[HSE06 on r²SCAN geometries] amorphous InGaZnO4, In atom (bonded to 6 O; 3.84 Å from the defect) at an O vacancy holding two H (charge 0; as two H on metals; the missing O was bonded to 2 In and 1 Ga; nearest metals In at 2.0 Å, Ga at 2.0 Å, In at 2.9 Å, Ga at 3.6 Å and Ga at 3.9 Å) (remark: such values missed their lab check, which had only other elements; a learned potential made the glass; includes a lasting rearrangement of the glass): ¹¹⁵In C_Q = 293 MHz